Computed values

CuGaSe2 (Cm) | GGA-PBE | total energy with respect to the I-42d-ordered phase 63.36 meV per atom
CuInSe2 (Pmn2_1, No. 31) | PBE+D3(BJ)+U (remark: doubtful: it includes the strain energy of another functional's geometry) | total energy with respect to the I-42d-ordered phase 52.38 meV per atom
AgInS2 (Ama2, No. 40) | PET-OMAD-S (machine-learned potential) | total energy with respect to the I-42d-ordered phase 44.11 meV per atom
CuGaS2 (Pmm2, No. 25) | r²SCAN | total energy with respect to the I-42d-ordered phase 10.21 meV per atom